Computed values

Calculations on the reaction Rh(acac)3* + O* → Rh(CH3C(O)CHC(CH2)O)(acac)2* + OH* on Rh(111) precovered with 5.1 O per nm² (1.57 nm² cell, acac: acetylacetonate) with RPBE//rev-vdW-DF2 yield an activation barrier from reactants adsorbed at infinite separation of 1.18 eV.